According to rVV10, triclinic Co3CrTe4Br4 in #1 has a largest on-site spin moment of 2.938 Bohr magnetons and an energy of mixing ΔE_mix (reference states: CoTeBr and CrTeBr, both in space group C2/m) of 17.39 meV atom⁻¹.